r2SCAN meta-GGA gives the Zr3AlGe2Si3(120) surface (space group #63) a surface energy of 1.63 J/m².
r2SCAN meta-GGA predicts that the B2 CoGa(221) surface (space group #221) has a surface energy of 1.84 J/m².
r2SCAN meta-GGA predicts that the Ni12Pd4B(110) surface (space group #229) has a surface energy of 2.15 J/m².
r²SCAN+rVV10 predicts that the chalcopyrite AgGaS2(101) surface has a surface energy of 0.61 J/m².
r2SCAN meta-GGA predicts that the KCdP(11-24) surface (space group #194) has a surface energy of 0.48 J/m².
r2SCAN meta-GGA gives the ThHf2N2(0001) surface (space group #166) a surface energy of 2.04 J/m².
r2SCAN meta-GGA predicts that the AgCr2Se4(0001) surface (space group #166) has a surface energy of 0.35 J/m².
r2SCAN meta-GGA gives the Li2Sn3Br8(201) surface (space group #12) a surface energy of 0.08 J/m².
r2SCAN meta-GGA predicts that the (211) surface of Mo2NiRu (space group Pmmn) (no spin) has a surface energy of 2.82 J/m².
r2SCAN meta-GGA gives the LiMgZrAl(210) surface (space group #216) a surface energy of 1.22 J/m².
r2SCAN meta-GGA predicts that the (211) surface of Heusler Pd2TiAl (space group Fm-3m) has a surface energy of 1.77 J/m².
r²SCAN+rVV10 gives the Cd6ZnSb2Te4(106) surface (space group #5) a surface energy of 0.43 J/m².
r2SCAN meta-GGA predicts that the Sc17Mo3TcO36(001) surface (space group #1) (remark: may be polar) has a surface energy of 0.85 J/m².
r²SCAN+rVV10 gives the Ba2CdZnTe4(312) surface (space group #121) a surface energy of 0.47 J/m².
r2SCAN meta-GGA predicts that the BaSiSe3(101) surface (space group #62) has a surface energy of 0.33 J/m².
r2SCAN meta-GGA gives the Ba9Pd6O2(01-15) surface (space group #146) a surface energy of 0.54 J/m².